DFT results

r²SCAN gives GaZn2BiAg2Te2O12(101) surface [I41/acd] a γ_surf of 0.89 J/m2.

r²SCAN predicts that V3Zn3Na4O12Cl [R3c] has a density of 3.17 g/cm3, an E_hull (compound itself excluded from the hull) of 78 meV/atom and an E_coh of 4.69 eV atom⁻¹.

r2SCAN+rVV10 gives Pb4TeF6(11-20) surface [R-3m] a γ_surf of 0.38 J/m2.

linear response in r2SCAN predicts that Be4Si2C5 [P-3m1] has a λ_ep of 0.63.

r2SCAN+rVV10 predicts that magnesium cadmium iodide (MgCdI4) [P-3m1] has a net magnetization of 0.00 μB/atom.

r²SCAN predicts that the (211) surface of yttrium scandium aluminum nitride (Y2ScAlN) [P4/mmm] has a vacuum work function of 2.94 eV.

phonons alone in PBEsol, with the spins held in order, at 300 K gives intermetallic FeNiBe2 [P4/mmm] an intrinsic (phonon-limited) resistivity ρ at 300 K of 9.78 μΩ-cm and a mean free path of conduction electrons at 300 K limited by lattice vibrations alone of 18.8 nm.

r²SCAN predicts that Pr4Sn3Sb8 [C2/m] (no spin) has an atomic volume of 29.7 Å³/atom.

linear response in PBEsol predicts that ScV2MoC3H [R3m] has a λ_ep of 0.69.

r2SCAN+rVV10 predicts that cubic perovskite BaMoO3 [Pm-3m] has a shear modulus G of 99 GPa and a Young's modulus of 253 GPa. Experiment gives BaMoO3 (Pm-3m) a shear modulus of 94 GPa (cubic perovskite).

r²SCAN predicts that strontium platinum gold oxide (SrPt2AuO6) [Cmmm] has a heat of formation of -1.04 eV atom⁻¹.

strained cells' stresses (r2SCAN) gives Sn5TeS4 [Cmc21] (temperature: 600, bands: hse06, carriers: holes, doping: 19) a P-wave modulus M as provided to AMSET of 38 GPa.